Computed values

Task: estimate the LAK with a full core hole on r2SCAN geometries result for an O atom (neighbours Ga at 1.84 Å (which has 4 O), Zn at 1.98 Å (4 O), In at 2.11 Å (5 O); 3.14 Å from the defect) at an O vacancy (charge +2; the missing O was bonded to 2 In and 1 Ga; nearest metals In at 2.2 Å, Ga at 2.3 Å, Zn at 2.8 Å and In at 3.3 Å) in low-density amorphous structure of InGaZnO4 at 4.75 grams per cubic centimetre (broadening of 1 eV, energy axis shifted so the ZnO peak matches experiment) (remark: not checked against measurements; a learned potential made the glass; includes a lasting rearrangement of the glass).
Answer: absolute height of the 1st of 3 peaks in the oxygen K-edge absorption spectrum 0.90 Mb, X-ray absorption cross-section σ at the 2nd of 3 O K-edge peaks 1.00 Mb and O K-edge XANES intensity at the top of peak 3 of 3 (as a cross section) 0.70 Mb